crystal & space group & case & theory & remark & result \\
\hline
AgCd$_{11}$Zn$_{4}$Te$_{15}$F & No. 8 & - & HSEsol & - & computed band gap 1.39 eV \\
K$_{2}$MgO$_{2}$ & No. 72 & - & r²SCAN & - & density 2.65 g/cm³; energy above competing phases 11 meV/atom; cohesive energy 3.71 eV/atom \\
Rb$_{2}$Na(10-13) & No. 194 & - & r2SCAN+rVV10 & perhaps lowered by a distortion & surface energy 0.11 J/m2 \\
KBe6I13 & R-3 & (4-3-11) surface & the study of adsorption in HSE06 (starting from r2SCAN+rVV10's structures) & - & adsorption energy of CO by HSE06 -0.73 eV \\
CsNO$_{3}$(102) & No. 62 & - & r2SCAN+rVV10 & - & surface energy 0.27 J/m2 \\
Mn$_{11}$ScGe$_{11}$O$_{33}$(BO$_{3}$) & No. 1 & - & HSE & - & formation energy -1.94 eV/atom \\
MgHg$_{2}$Te$_{3}$ & No. 9 & - & r2SCAN+rVV10 & - & density 6.52 g/cm³; energy above competing phases 13 meV/atom; cohesive energy 2.22 eV/atom \\
TiAl3-type Pd$_{3}$In & No. 139 & - & r2SCAN+rVV10 & - & formation energy -0.51 eV/atom \\